Calculated properties

Formula; System; Functional; Calculated band gap Eg [eV]; experimental value
potassium chloride; -2.4% biaxial strain parallel to (001); DFT (PBEsol); 5.2; unstrained KCl (rocksalt, Fm-3m): band gap 8.4 eV